Computed values

* alpha-alumina, complex of a lanthanum atom occupying an aluminum lattice site and a vacant oxygen site (La_Al–Va_O), charge state +1, total spin 1/2, approximate point group C1: HSE06 total net spin on aluminum atoms 0.50 electrons, total net spin on lanthanum atoms 0.22 electrons, total net spin on oxygen atoms 0.28 electrons
* aluminum nitride, complex of a boron atom occupying an aluminum lattice site and a vacant nitrogen site (B_Al–Va_N), charge state +2, total spin 1/2, point group approx. Cs: HSE06 total net spin on aluminum atoms 0.69 electrons, total net spin on boron atoms 0.04 electrons, total net spin on nitrogen atoms 0.27 electrons